{"compound": "HfS₄Zr", "space_group": "P-3m1", "system": "I_S (next to 3 Zr), 1 out of 16", "method": "rev-vdW-DF2", "substitution energy [eV]": 0.6}
{"compound": "Au₂Ti(001) surface", "space_group": "I4/mmm", "system": "8.5 Å slab", "method": "AM05", "net magnetic moment [μB/atom]": 0.1}
{"compound": "orthorhombic FeSe₂(100) surface", "system": "9.4 Å slab", "method": "LDA", "remark": "doubtful", "work function [eV]": 5.1}
{"compound": "MoS₄W", "space_group": "Pmma", "system": "atomically thin sheet, thickness 1 layer", "method": "rev-vdW-DF2", "ionization energy [eV]": 6.0}
{"compound": "α-AlLiO₂(11-20) surface", "system": "5.6 Å slab", "method": "PBE0@PBE", "electron affinity [eV]": 1.7}
{"compound": "S₄SnTa", "system": "atomically thin sheet", "method": "PBE", "remark": "doubtful", "density of states within about 0.4 eV of the Fermi level [states/eV per atom]": 0.309}
{"compound": "OPb₂S", "system": "atomically thin sheet", "method": "PBEsol", "ionization energy [eV]": 4.3}
{"compound": "Sr2HfZrO6", "space_group": "P4/mbm", "method": "PBE", "volume [Å³/atom]": 14}
{"compound": "PtSSi(001) surface", "space_group": "P2₁3", "system": "11.7 Å slab", "method": "PBE", "theoretical band gap [eV]": 0.6}
{"compound": "IrPtNi2Si4", "space_group": "Pm", "method": "LDA", "density of states within about 0.4 eV of the Fermi level [states/eV per atom]": 0.264}
{"compound": "GeN₄Si₂", "space_group": "I-42d", "system": "In_Si, x_In = 12.5%", "method": "vdW-DF-cx", "net spin moment of the cell [μB]": 1, "largest spin moment on one atom [μB]": 0.149}
{"compound": "Heusler Co₂MnTi(110) surface", "space_group": "Fm-3m", "system": "6.2 Å slab", "method": "PBE", "remark": "doubtful", "work function [eV]": 4.5}
{"compound": "bcc Fe", "space_group": "Im-3m", "system": "(111) surface, 4.9 Å film", "method": "PBEsol", "density of states within about 0.2 eV of the Fermi level [states/eV per atom]": 1.062, "spin polarisation near the Fermi level [%]": -50.26, "largest spin moment on one atom [μB]": 2.862}
{"compound": "Zn2SnGeO6", "space_group": "R3", "system": "neutral Sn-on-Ge antisite, 40-atom cell, from the pure elements", "method": "PBE+D3(BJ)", "remark": "doubtful: it includes the strain energy of another functional's geometry", "formation energy [eV]": -0.2}
{"compound": "CrNbSe4", "system": "sheet", "method": "PW91", "density of states within about 0.4 eV of the Fermi level [states/eV per atom]": 0.380, "spin polarisation near the Fermi level [%]": 4.61, "largest spin moment on one atom [μB]": 2.758}
{"compound": "MoO₅V", "space_group": "P4/n", "system": "atomically thin sheet, thickness 1 layer", "method": "r2SCAN+D3(BJ)", "formation energy [eV/atom]": -2.2}
{"compound": "Fe₂MnNi", "space_group": "P4/mmm", "method": "MEAM (force field)", "elastic constant C44 [GPa]": 69.75, "Poisson's ratio (Hill average)": 0.356, "longitudinal speed of sound in a polycrystal [km/s]": 5.396, "transverse speed of sound in a polycrystal [km/s]": 2.549, "elastic Debye temperature [K]": 375.0}
{"compound": "PtSi₂Zr(100) surface", "space_group": "Pmn2₁", "system": "6.1 Å slab", "method": "LDA", "surface energy [J/m2]": 1.5}
{"compound": "LaO₈Si₂Ta", "space_group": "I-4m2", "system": "In_Si (site 2 of 2), 1 out of 6", "method": "AM05", "remark": "doubtful: it includes the strain energy of another functional's geometry", "substitution energy [eV]": 5.0}
{"compound": "Pb₄SSe₂Te(110) surface", "space_group": "P4mm", "system": "9.2 Å slab", "method": "HSE06", "ionization energy [eV]": 4.6}
{"compound": "rutile O₂V(001) surface", "system": "5.7 Å slab", "method": "PBE", "work function [eV]": 4.9, "experimental value": "O2V (P21/c): work function 4.81 eV"}
{"compound": "orthorhombic Br₃CsPb(010) surface", "space_group": "Pnma", "system": "9.1 Å slab", "method": "PBEsol", "mean distance to the nearest neighbour [Å]": 2.964, "distance between the film's outermost nuclei [Å]": 7.083, "shortest distance between two atoms [Å]": 2.771}
{"compound": "PdS₆Ta₂", "space_group": "C2/m", "method": "rev-vdW-DF2", "density of states within about 0.4 eV of the Fermi level [states/eV per atom]": 0.137}
{"compound": "rhombohedral Sb(11-20) surface", "system": "6.6 Å slab", "method": "PBEsol+D3(BJ)", "ionization energy [eV]": 4.6}